Simulation summary

transition-state theory on HSE06-D3(BJ)//r2SCAN+rVV10 gives the reaction [C4H11O3P]* + Ru(tmm)(CO)3 → [C4H11O3P]Ru(tmm)(CO)2* + CO (Ru(tmm)(CO)3 = tricarbonyl(trimethylenemethane)ruthenium) at a full inhibitor layer of butylphosphonic acid (bound by BuPO3H2 + OH* → PC4H10O3* + H2O; 3.4 per nm²) on amorphous TiO2 with 4.1 OH per nm² (1.46 nm² cell, gas at 10 Pa) (remark: not checked against measurements; an unconfirmed saddle; one patch of a glass that a learned potential made; the separated products may be too high; with estimated vibrations) a base-10 logarithm of the per-site net rate in s⁻¹ at 150 °C, assuming no competing reactions of -14.0, a base-10 logarithm of the per-site net rate in s⁻¹ at 250 °C, assuming no competing reactions of -11.5 and a base-10 logarithm of the per-site net rate in s⁻¹ at 350 °C, assuming no competing reactions of -9.8.

PW6B95-D3(BJ)//ωB97X-D3(BJ) predicts that the product complex of the gas-phase protolysis NiCp2 + CH3OH → Ni(CH3O)Cp + CpH (triplet) (remark: not checked against measurements) has an enthalpy change from the free reactants at 298 K of 65.8 kJ mol⁻¹.

RPBE//rev-vdW-DF2 gives the surface reaction AlCl2(ads) + CoCl2(ads) → AlCl3(ads) + CoCl(ads) on Al/Co-terminated CoAl(110) (remark: this method puts whole depositions too far uphill; the program warned about an electronic state) a ΔEr (each adsorbed species calculated separately) of -0.52 eV.

r2SCAN+rVV10 gives a surface Ti atom (bonded to H and 8 Si; level with the adsorbate-free surface's top heavy atom) beside reacted GeH4 (split into GeH3 (on Si and Ti) and H (on Si and Ti)) on bare C54-TiSi2(001) (coverage 0.64 per nm²) (remark: the thin slab distorts; the surface is metastable, as it has a lower form; other products may be lower) a titanium–hydrogen bond length of 1.96 Å, a smallest bonded Ti–Si distance of 2.55 Å and a maximum Ti–Si bond length of 2.98 Å.

rev-vdW-DF2//r2SCAN+rVV10 gives SrCp2 adsorbed on α-cristobalite SiO2(101) with 4.9 single silanols per nm² (coverage 0.61 per nm², intact) (remark: the same calculation in r2SCAN+rVV10 missed its lab check) an adsorption energy, defined as E(adsorbate/surface) − E(surface) − E(free adsorbate) of -1.49 eV.

r2SCAN+rVV10 gives pristine a-InGaZnO4 after substitution of S for 12.0 O/nm² (surface unit cell of 1.16 nm²) (remark: a rebuilt layer, which a real surface needn't reach; one patch of a glass that a learned potential made; the slab may be too thin) a VBM of the upper half of the slab vs. vacuum of -6.75 eV and a LUMO level of the upper half of the slab relative to vacuum of -4.11 eV.

r2SCAN+rVV10 predicts that an O vacancy near the interface of monoclinic HfO2 with its (001) face on amorphous SiO2 (6.0 Å into the amorphous SiO2 from interface 1, total charge 0, reaction: Si-Si + H2O → Si-OH + H-Si) (remark: one path at one site in one model; may include a change elsewhere in the stack; not checked against measurements) has a forward activation energy of 1.80 eV, a reverse barrier of 2.45 eV and a ΔE_rxn of -0.66 eV.

transition-state theory on optB88-vdW//r2SCAN+rVV10 gives the reaction Ru(EtCp)(NC4H4) → RuC11H13N(H)* (in which the surface's O-H bond parts, with what it took from the surface in brackets; Ru(EtCp)(NC4H4) = (ethylcyclopentadienyl)(pyrrolyl)ruthenium) on amorphous MoO3 with an OH density of 4.1 nm⁻², as a model of native Mo oxide (in-plane cell area 1.46 nm², pressure of the gas 10 Pa) (remark: r2SCAN+rVV10 missed its lab check on sticking probabilities; a higher saddle may lie on the way; no saddle was found; one patch of a glass that a learned potential made) a log10 of the gross forward rate per site in s⁻¹ at 250 °C, not corrected for the reverse reaction of 4.2.

LDA + Kubo-Greenwood on PBEsol geometries gives randomly placed interstitial N atoms in W in Im-3m (3.0 per 100 lattice sites, atoms at rest, averaged over directions) (remark: not checked against measurements; spin-orbit coupling, which is left out, would probably raise it) a residual (zero-temperature) resistivity of 21.2 uOhm cm and a residual resistivity per unit defect concentration of 7.1 μΩ cm per % of sites.

r2SCAN-D4//ωB97X-D3(BJ) predicts that the gas-phase DEA pathway from NCl2Br to Cl plus a NClBr⁻ ion consisting of weakly bound subunits (remark: not checked against measurements) has a thermochemical reaction threshold ΔE(0 K) of -0.91 eV.

optB88-vdW//rev-vdW-DF2 predicts that the dissociation step Co(CO)3(NO)(a) → Co(CO)2(NO)(a) + CO(a) on the Si-terminated CoSi2(111) slab with extra Si preadsorbed at an areal density of 16.1 nm⁻² (1.12 nm² surface supercell) (remark: the same calculation in rev-vdW-DF2 missed its lab check on clean surfaces' barriers; it binds differently on the clean surface; the clean surface's value is doubtful) has a change in transition-state energy from the clean surface, with both energies relative to the gas of 0.06 eV.

ωB97X-D3(BJ) predicts that gaseous SbCl2⁺ (singlet, cation of: antimony dichloride) has a Hirshfeld charge on Sb of 0.91 e and a Hirshfeld charge per Cl atom of 0.04 e.

ωB97M-V//ωB97X-D3(BJ) predicts that loss of a neutral Ni atom from gaseous NiO⁺ to give O⁺ (remark: not checked against measurements; the double hybrid and the other functionals disagree) has an energy change on dissociation at 0 K of 8.35 eV.

RPBE//r2SCAN+rVV10 gives the reaction SiH4(g) → SiH3* + H* (dissociative adsorption; SiH3 goes to the As atom and H to the Ga atom) at a threefold atom at the trench's edge and the dimer atom that it bears (bare Ga and bare As) on adsorbate-free GaAs(001)-β2(2×4) (surface cell area 2.55 nm²) (remark: not checked against measurements) an adsorption energy prior to reaction, negative for binding of 0.12 eV and an E(product) − E(separated reactants) of -0.12 eV.

ωB97M-V/C-PCM//B3LYP-D4 gives the aqueous cleavage of the Si-O bond of Si(OSi(OH)3)(OH)2-OSi(OH)3 (a cluster model of SiO2) by HF (3 additional explicit H₂O, etchant at 1 mol L⁻¹, associative reaction path) (remark: this method missed its lab check) a G_rel of the product complex (25 °C, reference: infinitely separated reactants) of -0.5 kJ mol⁻¹.

rev-vdW-DF2//r2SCAN+rVV10 predicts that the reaction N-SiH2Cl* + H → N-SiHCl* + H2 (hydrogen abstraction by a radical; following N-H* + SiH2Cl2 → N-SiH2Cl* + HCl; the grafted Si is bonded to one NH of the surface) on β-Si3N4(0001) terminated with 6.0 NH2 and 6.0 NH groups per nm² (surface cell area 1.50 nm²) (remark: not checked against measurements) has a transition-state energy relative to the adsorbed state of 0.00 eV, a transition-state energy relative to the separated reactants of -0.11 eV, a ΔE‡_rev (adsorbed products) of 0.72 eV and an overall kinetic barrier for reaction and desorption (largest cumulative climb between any state and a later one) of 0.06 eV.